t-ZrO2 (100) slab in vacuum (P42/nmc, 8 cation layers), 1 adsorbed H2O per face per 37 Å² surface unit cell, indices based on a 3.6 × 3.6 × 5.2 Å unit cell by r2SCAN+rVV10 (remark: not checked against measurements; it may have no barrier to the lower form; only metastable) => expansion (+) or contraction (−) of the 1–2 cation layer spacing relative to bulk (numbering starts at the outermost layer, both faces averaged) -19.7 %, expansion (+) or contraction (−) of the 2–3 cation layer spacing relative to bulk (numbering starts at the outermost layer, both faces averaged) 15.0 %, expansion (+) or contraction (−) of the 3–4 cation layer spacing relative to bulk (numbering starts at the outermost layer, both faces averaged) -9.4 %, expansion (+) or contraction (−) of the 4–5 cation layer spacing relative to bulk (numbering starts at the outermost layer, both faces averaged) 9.2 %
a free-standing (111) film of 8 cation layers cut from polar orthorhombic (Pca21) HfO2, polar axis c, with 4 × (O replaced by 2 F) on each face per 45 Å² cell by r2SCAN+rVV10 (remark: not checked against measurements) => relaxation of the metal-layer spacing d_1,2 compared with the bulk crystal (first layer on the positive side of the polarization) 8.3 %, relaxation of the metal-layer spacing d_2,3 compared with the bulk crystal (first layer on the positive side of the polarization) 0.1 %, relaxation of the metal-layer spacing d_3,4 compared with the bulk crystal (first layer on the positive side of the polarization) 0.5 %, relaxation of the metal-layer spacing d_4,5 compared with the bulk crystal (first layer on the positive side of the polarization) 0.6 %, relaxation of the metal-layer spacing d_5,6 compared with the bulk crystal (first layer on the positive side of the polarization) 0.5 %, relaxation of the metal-layer spacing d_6,7 compared with the bulk crystal (first layer on the positive side of the polarization) -0.2 %